HSE06+SOC run on ordered AgIn₀.₅Ga₀.₅Se₂ (I-4), electron carriers finished: Seebeck coefficient (1e+18 cm⁻³ doping, 300 K) = -218 uV/K, Seebeck coefficient (1e+19 cm⁻³ doping, 300 K) = -75 uV/K, Seebeck coefficient (1e+20 cm⁻³ doping, 300 K) = -21 uV/K
HSE06+SOC run on FHHgO (P2₁2₁2₁), hole transport finished: Seebeck coefficient (1e+18 cm⁻³ doping, 600 K) = 744 uV/K, Seebeck coefficient (1e+19 cm⁻³ doping, 600 K) = 546 uV/K, Seebeck coefficient (1e+20 cm⁻³ doping, 600 K) = 351 uV/K, Seebeck coefficient (1e+21 cm⁻³ doping, 600 K) = 169 uV/K
r2SCAN+SOC run on HgZnTe2 (I-42d) (remark: The undoped crystal's own electrons and holes change the coefficient by 10 μV/K or more up to 10¹⁸ per cm³ at 600 K and up to 10¹⁹ at 900 K, and the second set's often at heavier doping and lower temperature too. Those values, of which some even have their sign reversed, hang on the gap, and on giving electrons and holes the same relaxation time. r2SCAN usually makes a gap too narrow. HSE06 gives these bands a gap of 0.79 eV) finished: intrinsic S at 300 K = -493 uV/K, intrinsic S at 600 K = -239 uV/K, intrinsic S at 900 K = -158 uV/K
r2SCAN run on monoclinic La₂O₇Ti₂ (remark: signs depend on the cell's orientation) finished: piezoelectric stress coefficient e14 = -0.19 C m⁻², piezoelectric stress coefficient e16 = -1.00 C m⁻², piezoelectric stress coefficient e21 = -1.49 C m⁻², piezoelectric stress coefficient e22 = -4.24 C m⁻², piezoelectric stress coefficient e23 = 0.00 C m⁻², piezoelectric stress coefficient e25 = -0.06 C m⁻²
r2SCAN run on BaPt₂S₄ (P2₁/m), at 300 K finished: lattice thermal conductivity κL = 3.0 W/(m·K), lattice thermal conductivity κl in the absence of isotopic disorder = 3.0 W/(m·K), κL at 100 nm grain size = 2.1 W/(m·K), lattice thermal diffusivity αL = 1.8 mm²/s, ρc_v = 1.64 MJ/(m³ K), heat-capacity-weighted anharmonic linewidth-to-frequency ratio in percent = 1.6
r2SCAN+U run on Bi2MnTiO6 (R3), at 300 K finished: cubic anharmonic force as a percentage of the harmonic force at classical thermal displacements = 15, percentage of the inverse lifetime of heat-carrying phonons due to four-phonon collisions = 17, tunnelling contribution as a percentage of thermal conductivity = 27
r2SCAN run on LiMgO₄V (Cmcm), at 300 K finished: frequency below which phonons contribute 50% of κL = 103 cm-1, frequency below which phonons contribute 90% of κL = 240 cm-1
r2SCAN run on O₇S₂Zn (P-1) finished: minimum sulfur–oxygen bond distance d_min = 1.44 Å, minimum zinc–oxygen bond distance d_min = 2.06 Å
r2SCAN run on BiIrTe (P213) finished: Fröhlich polaron constant α of conduction electrons = 0.166, e⁻ polaron binding energy = 3.2 meV, electron-polaron mass m_pol = 0.32 m0, valence-band Fröhlich constant = 0.156, hole polaron binding energy = 3.0 meV, polaronic hole mass = 0.29 m0
r2SCAN+SOC run on ordered Ga₀.₇₅Al₀.₂₅N (Pm), hole transport finished: Seebeck coefficient (1e+18 cm⁻³ doping, 900 K) = 778 uV/K, Seebeck coefficient (1e+19 cm⁻³ doping, 900 K) = 580 uV/K, Seebeck coefficient (1e+20 cm⁻³ doping, 900 K) = 383 uV/K, Seebeck coefficient (1e+21 cm⁻³ doping, 900 K) = 196 uV/K
r2SCAN+U run on CaGaMnO₅Sr (C2) finished: Sr RMS displacement per axis at 0 K = 0.039 Å, Ca RMS displacement per axis at 0 K = 0.048 Å, Mn RMS displacement per axis at 0 K = 0.038 Å, Ga RMS displacement per axis at 0 K = 0.037 Å, O RMS displacement per axis at 0 K = 0.058 Å
r2SCAN run on Mg2Pd (Fd-3m) finished: temperature coefficient of resistance (TCR) at 300 K = 0.36 % per K, electrical resistivity at 77 K = 2.7 micro-ohm cm, 8 nm wire resistivity at 300 K along the best of three axes = 35 micro-ohm cm, current-weighted average electron MFP ⟨ℓ⟩ at 300 K = 11 nm, τ_Drude (300 K) = 16 fs, electronic heat conductivity λe at 300 K by the Wiedemann–Franz–Lorenz law = 44 W/(m·K)
HSE06 run on CoPS (Pca2₁) finished: optical dielectric constant = 13.3, index of refraction = 3.65, refractive index anisotropy (Δn) = 0.048, below-bandgap Fresnel reflectance = 0.325, αe = 7.58 Å³ per formula unit
r2SCAN+U and HSE06 run on In7IrVO8 (F-43m) finished: strongest infrared line wavenumber = 381 cm-1, intensity of the strongest IR band = 6317 km/mol, sum of IR intensities = 14561 km/mol, maximum polar-mode LO frequency ωLO = 639 cm-1
r2SCAN run on Cl₂H₁₂Sr₇ (P-6) (remark: signs depend on the cell's orientation) finished: piezoelectric stress coefficient e11 = 0.10 C m⁻², piezoelectric stress coefficient e22 = 0.06 C m⁻²
r2SCAN run on AlGaSe₆Zn₃ (R3) finished: powder SHG coefficient = 13.4 pm/V, d_max for E(2ω) ∥ E(ω) = 30.9 pm/V, Miller coefficient = 0.100 pm/V